{"formula": "aqueous-phase [Co(C6H6NO6)(H2O)2]−", "case": "distorted octahedral, quartet, ligand bound by 1 amine N and 3 carboxyl O; ligand, in any protonation state: nitrilotriacetate", "xc": "ωB97M-V/SMD//B3LYP-D4 with no outer waters", "HOMO energy [eV]": -8.928, "LUMO energy (may be a diffuse state) [eV]": 0.733, "continuum solvation energy [kJ/mol]": -341.4, "dipole moment (about the center of mass) [D]": 7.97}
{"formula": "[Ge(C7H5O3)(OH)3(H2O)](aq)", "case": "trigonal bipyramidal, singlet, ligand bound by 1 carboxyl O, protonated at phenolic O; ligand, in any protonation state: salicylate", "xc": "ωB97M-V/SMD//B3LYP-D4 with no outer waters", "HOMO energy [eV]": -8.756, "LUMO energy (may be a diffuse state) [eV]": 0.501, "continuum solvation energy [kJ/mol]": -128.0, "dipole moment [D]": 10.69}
{"formula": "In(C5H8NO2)(H2O)4²⁺ (aq)", "case": "octahedral, singlet, ligand bound by 1 amine N and 1 carboxyl O; ligand, in any protonation state: L-prolinate", "xc": "ωB97M-V/SMD//B3LYP-D4 with no outer waters", "HOMO energy [eV]": -10.255, "LUMO energy (may be a diffuse state) [eV]": 0.009, "continuum solvation energy [kJ/mol]": -1034.2, "dipole moment (about the center of mass) [D]": 22.02}
{"formula": "[Mn(C6H5O2)(H2O)4]⁺(aq)", "case": "octahedral, sextet, ligand bound by 1 phenolic O and 1 phenolic OH, protonated at coordinated phenolic O; ligand, in any protonation state: catecholate", "xc": "ωB97M-V/SMD//B3LYP-D4 with no outer waters", "HOMO energy [eV]": -7.728, "LUMO energy (may be a diffuse state) [eV]": 0.427, "continuum solvation energy [kJ/mol]": -360.2, "dipole moment (about the center of mass) [D]": 18.00}
{"formula": "aqueous-phase [Co(C6H4O7)(H2O)3]−", "case": "octahedral, singlet, ligand bound by 1 alcohol O and 2 carboxyl O; ligand, in any protonation state: citrate", "xc": "ωB97M-V/SMD//B3LYP-D4 with no outer waters", "HOMO energy [eV]": -9.219, "LUMO energy (may be a diffuse state) [eV]": 0.264, "continuum solvation energy [kJ/mol]": -424.0, "dipole moment (about the center of mass) [D]": 21.57}
{"formula": "[Hg(CH2N5)(OH)(H2O)](aq)", "case": "T-shaped, singlet, ligand bound by 1 ring N; ligand, in any protonation state: 5-aminotetrazolate", "xc": "ωB97M-V/SMD//B3LYP-D4 with no outer waters", "HOMO energy [eV]": -8.930, "LUMO energy (may be a diffuse state) [eV]": 0.546, "continuum solvation energy [kJ/mol]": -141.3, "dipole moment [D]": 13.48}
{"formula": "aqueous-phase [Fe(C2O4)(OH)(H2O)3]−", "case": "octahedral, quintet, ligand bound by 2 carboxyl O; ligand, in any protonation state: oxalate", "xc": "ωB97M-V/SMD//B3LYP-D4 with no outer waters", "HOMO energy [eV]": -7.865, "LUMO energy (may be a diffuse state) [eV]": 0.669, "continuum solvation energy [kJ/mol]": -438.7, "dipole moment (about the center of mass) [D]": 14.03}
{"formula": "[Ce(CO3)(H2O)7]⁺(aq)", "case": "capped square antiprismatic, doublet, ligand bound by 2 O; ligand, in any protonation state: carbonate", "xc": "ωB97M-V/SMD//B3LYP-D4 with no outer waters", "HOMO energy [eV]": -8.591, "LUMO energy (may be a diffuse state) [eV]": 0.295, "continuum solvation energy [kJ/mol]": -572.5, "dipole moment (about the center of mass) [D]": 25.17}
{"formula": "Ce(H3SiO4)2(H2O)6²⁺ (aq)", "case": "dodecahedral, singlet, ligand bound by 2 O, protonated at O ×6; ligand, in any protonation state: silicate", "xc": "ωB97M-V/SMD//B3LYP-D4 with no outer waters", "HOMO energy [eV]": -11.295, "LUMO energy (may be a diffuse state) [eV]": -1.989, "continuum solvation energy [kJ/mol]": -1049.4, "dipole moment (about the center of mass) [D]": 30.29}
{"formula": "[Zn(C5H7NO4)(H2O)3](aq)", "case": "trigonal bipyramidal, singlet, ligand bound by 1 amine N and 1 carboxyl O; ligand, in any protonation state: L-glutamate", "xc": "ωB97M-V/SMD//B3LYP-D4 with no outer waters", "HOMO energy [eV]": -9.786, "LUMO energy (may be a diffuse state) [eV]": 0.432, "continuum solvation energy [kJ/mol]": -363.7, "dipole moment [D]": 31.36}
{"formula": "aqueous-phase [WOCl2(OH)2(H2O)]−", "case": "distorted octahedral, S = 1/2", "xc": "ωB97M-V/SMD//B3LYP-D4 with no outer waters", "HOMO energy [eV]": -7.796, "LUMO energy (may be a diffuse state) [eV]": 0.510, "continuum solvation energy [kJ/mol]": -268.4, "dipole moment (about the center of mass) [D]": 6.70}
{"formula": "aqueous [PtCl(OH)3]²⁻ ion", "case": "sq. planar, 2S + 1 = 1", "xc": "ωB97M-V/SMD//B3LYP-D4 with no outer waters", "HOMO energy [eV]": -7.667, "LUMO energy (may be a diffuse state) [eV]": 1.001, "continuum solvation energy [kJ/mol]": -882.3, "dipole moment (about the center of mass) [D]": 1.92}